| Compound | Symmetry | Case | Functional | Result |
|---|---|---|---|---|
| tetragonal CdGeO<sub>3</sub>Zn | P4mm | - | r2SCAN+rVV10 | ρ<sub>calc</sub> 5.867 g cm⁻³; ⟨d<sub>NN</sub>⟩ 2.092 angstrom; length of lattice vector a 3.939 angstrom; lattice constant c 10.89 angstrom; average Ge-site bond length (4 nearest neighbors) 2.169 angstrom |
| Hf2TaTiO8 | P-4m2 | - | PBE | ρ<sub>calc</sub> 9.067 g cm⁻³; ⟨d<sub>NN</sub>⟩ 2.032 angstrom; length of lattice vector a 3.555 angstrom; lattice constant c 10.34 angstrom; average Ta-site bond length (4 nearest neighbors) 2.012 angstrom |
| tetragonal H<sub>4</sub>RbSc | I-4m2 | - | PBEsol | ρ<sub>calc</sub> 2.382 g cm⁻³; ⟨d<sub>NN</sub>⟩ 2.057 angstrom; length of lattice vector a 7.885 angstrom; lattice constant c 3.015 angstrom; average Sc-site bond length (4 nearest neighbors) 1.942 angstrom |
| NbZrN2 | P-6m2 | - | PBEsol | ρ<sub>calc</sub> 7.812 g cm⁻³; ⟨d<sub>NN</sub>⟩ 2.234 angstrom; length of lattice vector a 3.008 angstrom; lattice constant c 5.756 angstrom; average Nb-site bond length (6 nearest neighbors) 2.213 angstrom |
| cubic CGe<sub>7</sub>Si<sub>8</sub> | F-43m | -1% biaxial strain in the (001) plane | PBEsol | ρ<sub>calc</sub> 3.952 g cm⁻³; ⟨d<sub>NN</sub>⟩ 2.254 angstrom; shortest Ge–neighbor distance in the first coordination shell 2.340 angstrom; distance from germanium to the furthest atom in its first coordination sphere 2.430 angstrom; lattice strain Δd/d<sub>0</sub> of the (001) planes 0.848 % |
| MoCrO6 | Amm2 | - | r2SCAN+rVV10 | ρ<sub>calc</sub> 3.661 g cm⁻³; ⟨d<sub>NN</sub>⟩ 1.688 angstrom; length of lattice vector a 6.877 angstrom; length of lattice vector b 5.687 angstrom; lattice constant c 5.659 angstrom; average Mo-site bond length (6 nearest neighbors) 1.972 angstrom |
| rhombohedral B<sub>3</sub>Pb<sub>3</sub>Sc | R3m | - | PBEsol | ρ<sub>calc</sub> 7.298 g cm⁻³; ⟨d<sub>NN</sub>⟩ 2.058 angstrom; length of lattice vector a 9.275 angstrom; lattice constant c 6.404 angstrom; average Pb-site bond length (3 nearest neighbors) 2.576 angstrom |
| rhombohedral BiSb<sub>2</sub>ScTe<sub>6</sub> | R3m | - | r2SCAN+D3(BJ) | ρ<sub>calc</sub> 6.440 g cm⁻³; ⟨d<sub>NN</sub>⟩ 2.997 angstrom; length of lattice vector a 4.268 angstrom; lattice constant c 61.94 angstrom; average Sc-site bond length (6 nearest neighbors) 2.960 angstrom |
| monoclinic Ag<sub>2</sub>GePbS<sub>4</sub> | C2/m | - | PBE | ρ<sub>calc</sub> 6.368 g cm⁻³; ⟨d<sub>NN</sub>⟩ 2.679 angstrom; length of lattice vector a 12.69 angstrom; length of lattice vector b 3.850 angstrom; lattice constant c 6.772 angstrom; β angle of the conventional unit cell 100.4 deg |
| tetragonal PbPt<sub>5</sub>Tl | P4/mmm | - | PBE | ρ<sub>calc</sub> 17.39 g cm⁻³; ⟨d<sub>NN</sub>⟩ 2.838 angstrom; length of lattice vector a 4.034 angstrom; lattice constant c 8.140 angstrom; average Tl-site bond length (12 nearest neighbors) 2.884 angstrom |
| TiMo₂ReS₈ | P-6m2 | - | rev-vdW-DF2 | ρ<sub>calc</sub> 5.230 g cm⁻³; ⟨d<sub>NN</sub>⟩ 2.411 angstrom; length of lattice vector a 3.219 angstrom; lattice constant c 24.15 angstrom; average S-site bond length (3 nearest neighbors) 2.412 angstrom |
| orthorhombic GeS<sub>6</sub>Si<sub>2</sub> | C222 | - | PBE | ρ<sub>calc</sub> 2.111 g cm⁻³; ⟨d<sub>NN</sub>⟩ 2.170 angstrom; length of lattice vector a 6.520 angstrom; length of lattice vector b 11.09 angstrom; lattice constant c 6.991 angstrom; average S-site bond length (2 nearest neighbors) 2.198 angstrom |
| orthorhombic Ge<sub>2</sub>Pb<sub>2</sub>Pd<sub>3</sub>Pt<sub>5</sub> | Pmm2 | at 4.5 GPa | PBE | ρ<sub>calc</sub> 14.84 g cm⁻³; ⟨d<sub>NN</sub>⟩ 2.584 angstrom; mean first-shell distance ⟨R⟩ for the Pt site 2.892 angstrom |
| monoclinic Ge<sub>2</sub>O<sub>4</sub>SnZn | Cm | - | rev-vdW-DF2 | ρ<sub>calc</sub> 5.931 g cm⁻³; ⟨d<sub>NN</sub>⟩ 1.961 angstrom; length of lattice vector a 4.878 angstrom; length of lattice vector b 4.460 angstrom; lattice constant c 10.29 angstrom; β angle of the conventional unit cell 100.5 deg |
| cubic CaNbO<sub>6</sub>PbZr | F-43m | - | PBE | ρ<sub>calc</sub> 6.316 g cm⁻³; ⟨d<sub>NN</sub>⟩ 2.200 angstrom; length of lattice vector a 8.216 angstrom; average Nb-site bond length (6 nearest neighbors) 2.013 angstrom |
| In4GaN2As3 | R3m | - | PBE | ρ<sub>calc</sub> 5.744 g cm⁻³; ⟨d<sub>NN</sub>⟩ 2.322 angstrom; length of lattice vector a 3.969 angstrom; lattice constant c 49.71 angstrom; average N-site bond length (4 nearest neighbors) 2.289 angstrom |